Computed values

At the PBEsol+D3(BJ) level, the (100) surface of NaAgIn2Te4 in I-42m (16.0 Å film) shows an EA of 4.36 eV. At the MGGAC level, Ca8Rh in Fm-3m (remark: doubtful) shows an average DOS within approximately ±0.2 eV of the Fermi level of 0.795 states/eV per atom. According to hybrid DFT (HSE06), GaAlBP3 in Imm2 has a cell volume per atom of 17.2 A^3/atom. At the r2SCAN+SOC level, a neutral tin-on-ruthenium antisite in Ti3Ru2Sn3 in P-62m (24 atoms per supercell) shows an average DOS within approximately ±0.4 eV of the Fermi level of 0.600 states/eV per atom. According to DFT (PBEsol), the Nb3VN4(11-20) surface in P3m1 (film 7.8 angstroms in thickness) has a work function of 3.85 eV. According to DFT (r2SCAN), the (110) surface of TiRuCoAl in F-43m (8.3 Å film) has a surface energy per unit area of 2.75 J m-2. According to r2SCAN+SOC, C14 Laves phase CaCd2 has an average DOS within approximately ±0.4 eV of the Fermi level of 0.431 states/eV per atom. According to DFT (r2SCAN), Sc8ZnCuSe2S4 in C2/m has a mean Cu–neighbor distance (6 nearest neighbors) of 2.654 Å and a mean Zn–neighbor distance (6 nearest neighbors) of 2.681 Å.